1. Ba2SiTe4 (P21/m), (10-1) surface, ending in Ba over Te, from the bulk band edges: r2SCAN+rVV10 electron affinity 2.75 eV